First-principles data

1. ZrNi2Si2 (I4/mmm): RPBE (remark: not checked against measurements) product ρλ of resistivity and mean free path (constant mean free path, along a) 12.0 ×10⁻¹⁶ Ω m², product ρλ of resistivity and mean free path (constant mean free path, along c) 7.43 ×10⁻¹⁶ Ω m², product ρλ of resistivity and mean free path (constant mean free path, averaged over directions) 9.94 ×10⁻¹⁶ Ω m²